ZnSnO3 in non-crystalline form, reaction Sn-O + NH3 → Sn-NH2 + H-O of one molecule with one Sn-O bond, at one Sn–O bond, 1.96 Å long, picked to give a low transition state, the attacked Sn bound to 5 O and the leaving O bound to 1 Sn and 2 Zn at 110° and 112° to the bond, once reacted by r2SCAN+rVV10 (remark: a learned potential made the glass; other bonds change too; the attacked bond doesn't fully break) => Sn–O distance for the scissile bond (attacked to departing atom) 2.09 Å, distance between the attacked Sn and the N of the molecule 2.02 Å, internuclear distance r from the transferred H to the N of the attacking molecule 3.62 Å, distance d(O–H) between the leaving and transferred atoms 0.99 Å